Simulation summary

compound; theory; remark; result
amorphous Si69H31 at 1.891 g/cm³; r²SCAN+rVV10; a learned potential made the glass; "Young's modulus 62.214 GPa; mean coordination 3.981; mean bond length 2.357 Å; formation energy 0.205 eV/atom; pressure -0.312 GPa"
amorphous Si24S76; r²SCAN+rVV10; a learned potential made the glass; "density 1.868 g/cm³; Young's modulus 10.641 GPa; mean coordination 2.480; mean bond length 2.120 Å; formation energy -0.447 eV/atom"
a-Ti0.38Ge0.33Ta0.29O2.145; r²SCAN+rVV10; a learned potential made the glass; density 4.93 g/cm³
amorphous Zn49Ga25Zr20In6 oxide; r²SCAN+rVV10; a learned potential made the glass; "mean Born charge (Ga) 2.92 e; mean Born charge (In) 3.30 e; mean Born charge (O) -2.17 e; mean Born charge (Zn) 2.13 e; mean Born charge (Zr) 4.93 e"